Computed values

BaAl₄ in I4/mmm, (100)-oriented surface / r²SCAN+rVV10 / electron work function: 3.5 eV
PrRhGe₃ in I4mm, (100)-oriented surface / r2SCAN / electron work function: 4.1 eV
NiSi3As in P-3m1, (0001) surface, no spin / r2SCAN / electron work function: 5.2 eV
BaPt3 in R-3m, (10-14) surface / r2SCAN / electron work function: 3.9 eV
LiCa in Pm3̄m, (110)-oriented surface / r²SCAN+rVV10 / electron work function: 3.1 eV
SrRh₂P₂ in I4/mmm, (001)-oriented surface / PBE / electron work function: 1.7 eV
KAc₂Pd₂Pt in Cmcm, (010)-oriented surface / r²SCAN+rVV10 / electron work function: 1.9 eV
ScPS in Cmcm, (010)-oriented surface / r2SCAN / electron work function: 4.5 eV